Computed values

compound, symmetry, functional, remark, result
ScIr5, "Cmmm, No. 65", r²SCAN, "metallic, and in good metals electrons carry most of the heat", ratio of bulk to shear moduli (K/G) 1.73; longitudinal wave velocity 5.25 km/s; S-wave velocity VS 3.00 km/s; Debye velocity 3.33 km/s; Debye temperature θD 404 K; glass limit of κ_lat 1.0 W/(m·K)
P4O6S, "P2_1/c, No. 14", r2SCAN+rVV10, -, electron effective mass along a direction 3° from the reciprocal axis c* 1.4 mₑ; me* (3° from [100]) 1.9 mₑ; conduction-band effective mass along b 4.7 mₑ